DFT results

crystal & space group & functional & remark & formation energy [eV/atom] \\
\hline
ZrCuGe$_{2}$ (zirconium copper germanide) & P4/nmm, No. 129 & r²SCAN+D3(BJ)+SOC & - & -0.5 \\
I4BrCl & P1 & rVV10 & - & -0.5 \\
CsRbLi$_{4}$Cl$_{6}$ (cesium rubidium lithium chloride) & C2/m, No. 12 & DFT-HSE06 & doubtful: it includes the strain energy of another functional's geometry & -2.0 \\
Pb1 S1 Te1 & P6$_{3}$mc, No. 186 & PET-OMAD-S (machine-learned potential) & doubtful: it includes the strain energy of another functional's geometry & 0.0 \\
Ba$_{3}$ZnO (barium zinc oxide) & Pm-3m, No. 221 & DFT-r2SCAN & - & -1.1 \\
In3GaSeS3 & Pm & DFT (LDA) & doubtful: it includes the strain energy of another functional's geometry & -0.5 \\
C1 Ge2 La1 Mo2 & P4/mmm, No. 123 & DFT-r2SCAN & - & -0.5 \\
Sr$_{2}$CaAu$_{3}$Si$_{6}$ (strontium calcium gold silicide) & C2/m, No. 12 & DFT-HSE06 & - & -0.3 \\
BaHgSbH & P4/nmm & mBEEF & - & -0.6 \\
Sr2B2S5 & P1 & SevenNet-0 (machine-learned potential) & - & -1.2 \\
Ca8 N4 Se1 & F-43m, No. 216 & DFT-HSE06 & - & -0.9 \\
MgZn$_{2}$Sb$_{2}$ (magnesium zinc antimonide) & P-3m1, No. 164 & DFT-PBEsol & - & -0.1 \\